Computed values

Within r2SCAN+rVV10, orthorhombic Tl2CdBr2Cl2 (Ama2) is found to have a Tl 6s orbital occupancy per atom of 1.9, a thallium 6s band centre (filled states only, valence band top at zero) of -3.43 eV, a Tl 6p orbital occupancy per atom of 0.8, a Cd 4d orbital occupancy per atom of 10, a cadmium 4d band centre (filled states only, valence band top at zero) of -7.58 eV and a Br 4p orbital occupancy per atom of 5.5.
NiIr2Pt (P4mm) was studied in DFT-r2SCAN, where its largest on-site spin moment (sphere-integrated) equals 0.61 μ_B.
monoclinic Cs2PuBr5Cl (Cm) was studied in r2SCAN+U, where its calculated bandgap equals 1.35 eV.
Within DFT-r2SCAN, wurtz-stannite Cu2FeSiS4 is found to have a separation of the two highest valence bands in the VBM spin channel of 0.00 eV.
triclinic C11H16N6O6 (P-1) was studied in DFT-HSE06, where its calculated minimum direct band gap equals 4.65 eV and its calculated band-gap energy (incl. SOC) equals 4.63 eV.
Within DFT-r2SCAN, tetragonal NpFeCoP2 (I-4m2) is found to have a mean Np Bader volume of 19.9 Å3, a mean Fe Bader volume of 10.5 Å3, a mean Co Bader volume of 10.7 Å3 and a mean P Bader volume of 16.2 Å3.
tetragonal La2MgSn2 (P4/mbm) was studied in DFT-r2SCAN, where its 450 nm reflectance equals 49 %, its 550 nm reflectance equals 48 %, its 633 nm reflectance equals 51 % and its 650 nm reflectance equals 51 %.
monoclinic SrCl2·2H2O (C2/c) was studied in r2SCAN+rVV10 shifted to the HSE06 gap, where its refractive index extrapolated to infinite wavelength equals 1.66, its electronic dielectric constant equals 2.77, its RI at 589 nm equals 1.68, its long-wavelength birefringence equals 0.048, its birefringence at a wavelength of 589 nm equals 0.050 and its reciprocal dispersive power equals 55. Measurements on SrCl2·2H2O (C2/c) find a refractive index of 1.594 (at 589 nm).
orthorhombic Cs2HgTaBr6 (Pmmn) was studied in r2SCAN+rVV10, where its cell volume per atom equals 40.6 Å³ per atom.
Within DFT-r2SCAN, Au2CuAl (Fm-3m) is found to have an interband ε2 at 0.5 eV of 10, an interband ε2 at 0.75 eV of 19, an interband ε2 at 1 eV of 7.7, an interband ε2 at 1.25 eV of 4.0, an interband ε2 at 1.5 eV of 3.6 and an interband ε2 at 2 eV of 5.1.
Within DFT-r2SCAN, triclinic La3Y5O12 (P1) is found to have an elastic shear modulus of 53.4 GPa, an E-modulus of 141 GPa, a Poisson's ratio ν of 0.32, a D_calc of 5.40 g/cm3, a bulk modulus (K) of 134 GPa and a universal elastic anisotropy index of 0.11.
AgPdF6 (P-1) was studied in DFT-r2SCAN, where its enthalpy of formation equals -1.41 eV/atom.
Within DFT-r2SCAN, orthorhombic La3Ga3Ge2 (Cmcm) is found to have a mean La Bader volume of 24.8 Å3, a mean Ga Bader volume of 23.9 Å3 and a mean Ge Bader volume of 26.5 Å3.
tetragonal SrCaMnNbO6 (I-4m2) was studied in r2SCAN+U, where its zz component of the Nb electric-field-gradient tensor in its principal axis system equals -5.30 ×10²¹ V/m², its (Vxx − Vyy)/Vzz at the Nb site equals 0.00, its unsigned quadrupole coupling constant (QCC) of Nb equals 41.0 MHz and its Nb NQR frequency ν_NQR (highest line) equals 6.83 MHz.
triclinic C16H14O4S (P-1) was studied in r2SCAN+rVV10 shifted to the HSE06 gap, where its refractive index at 589 nm in a direction 26° from the a axis equals 1.60, its principal refractive index at 589 nm (axis inclined 8° to c) equals 1.85 and its refractive index for 589 nm light polarised at an angle of 27° to the b-axis equals 1.92.
orthorhombic Cs2Co2PdSe4 (Fmmm) was studied in r2SCAN+rVV10, where its separation of the two highest valence bands in the VBM spin channel equals 0.07 eV.
Within DFT-r2SCAN, tetragonal La12CuIn3 (P4/mmm) is found to have a zz component of the Cu electric-field-gradient tensor in its principal axis system of 1.38 ×10²¹ V/m², a (Vxx − Vyy)/Vzz at the Cu site of 0.00, an unsigned quadrupole coupling constant (QCC) of Cu of 7.34 MHz and a Cu NQR frequency ν_NQR (highest line) of 3.67 MHz.
monoclinic Sr2PuCl8 (C2/m) was studied in r2SCAN+U, where its hull distance equals 32 meV atom⁻¹ and its D_calc equals 3.57 g/cm3.
Within r2SCAN+U, monazite-type LaCrO4 is found to have a bulk modulus of 106 GPa.
Within DFT-r2SCAN, tetragonal UNpSbN2 (I4mm) is found to have a U 6d orbital occupancy per atom of 2.0, a band center ε_6d − EF of occupied U states of -4.05 eV, a U 5f orbital occupancy per atom of 2.7, a band center ε_5f − EF of occupied U states of -1.61 eV, a Np 6d orbital occupancy per atom of 1.9 and a band center ε_6d − EF of occupied Np states of -3.79 eV.
monoclinic AcO(OH) (P21) was studied in r2SCAN + SOC, where its valence-band spin splitting equals 25 meV and its conduction-band spin splitting equals 0.00 meV.
Within r2SCAN+U+rVV10, nickelbischofite (NiCl2·6H2O) is found to have a mh* (23° from c*) of 8.1 mₑ, a mh* (∥ b) of 15 mₑ and a hole effective mass along [10−1] of 32 mₑ.
Within r2SCAN shifted to the HSE06 gap, rhombohedral Ba4CdRe2O12 (R3m) is found to have an ordinary refractive index at 589 nm of 2.29 and a c-axis refractive index at 589 nm of 2.25.
orthorhombic TbNiC2 (Amm2) was studied in DFT-r2SCAN, where its interband ε2 at 3 eV equals 9.4 and its interband ε2 at 5 eV equals 5.5.